DFT results

formula, symmetry, method, colour CIELAB (L*), colour CIELAB (a*), colour CIELAB (b*), colour CIELAB (C*)
Rh2TaIn, P4/mmm, r2SCAN meta-GGA, 79, 0.00, 6, 6